First-principles data

r²SCAN predicts that the (120) surface of Cs2KAuGe4 (space group Pmmn) (remark: perhaps lowered by a distortion) has an E_surf of 0.24 J m-2.

r²SCAN+rVV10 predicts that Bi2Ir (001) (space group No. 14) has an E_surf of 1.08 J m-2.

r²SCAN gives the (101) surface of Pt2CuIn (space group P4/mmm) an E_surf of 1.52 J m-2.

r²SCAN+rVV10 predicts that the (11-22) surface of SrInSnH (space group P3m1) (remark: may be polar) has an E_surf of 0.83 J m-2.

r²SCAN gives Ta11AuN12 (01-12) (space group No. 155) an E_surf of 1.97 J m-2.

r²SCAN predicts that Zn16Cu7Hf6 (110) (space group No. 225) has an E_surf of 1.71 J m-2.

r²SCAN gives In2GeTe (102) (space group No. 122) an E_surf of 0.49 J m-2.

r²SCAN predicts that Ba8Sr7RuO32 (-111) (space group No. 1) (remark: may be polar) has an E_surf of 0.48 J m-2.

r²SCAN gives the (11-1) surface of Ba8Sr7TcO2(O2)15 (space group P1) (remark: perhaps lowered by a distortion) an E_surf of 0.31 J m-2.

r²SCAN gives NiZrGe2 (100) (space group No. 55) (non-spin-polarized) an E_surf of 1.38 J m-2.

r²SCAN gives Pt2LaSi2 (103) (space group No. 129) an E_surf of 1.31 J m-2.

r²SCAN+rVV10 predicts that the (112) surface of ScCuIn2 (space group Cmcm) has an E_surf of 1.16 J m-2.

r²SCAN+rVV10 gives carbon subsulfide (100) (space group No. 64) an E_surf of 0.11 J m-2.

r²SCAN predicts that WC-type vanadium mononitride (21-31) has an E_surf of 3.51 J m-2.

r²SCAN predicts that the (111) surface of MgPtIn (space group F-43m) has an E_surf of 0.88 J m-2.

r²SCAN+rVV10 gives SnGa4Sb2Se (110) (space group No. 121) an E_surf of 0.65 J m-2.

r²SCAN+rVV10 predicts that the (10-12) surface of Er3As2Te (space group P-3m1) has an E_surf of 0.88 J m-2.

r²SCAN gives cubic barium disilicide (110) an E_surf of 0.76 J m-2.

r²SCAN+rVV10 predicts that ordered NiGe0.5Si0.5 (011) (space group No. 11) (non-spin-polarized) has an E_surf of 1.77 J m-2.

r²SCAN+rVV10 gives ordered Sn0.5Si0.5Se (111) (space group No. 26) an E_surf of 0.42 J m-2.

r²SCAN predicts that Y4Te2Se (10-11) (space group No. 166) has an E_surf of 0.79 J m-2.

r²SCAN predicts that AgSrP (11-24) (space group No. 194) has an E_surf of 0.82 J m-2.

r²SCAN predicts that D03 GaFe3 (211) has an E_surf of 2.03 J m-2.

GGA-PBEsol predicts that TaLiTeO6 (10-10) (space group No. 146) has an E_surf of 1.34 J m-2.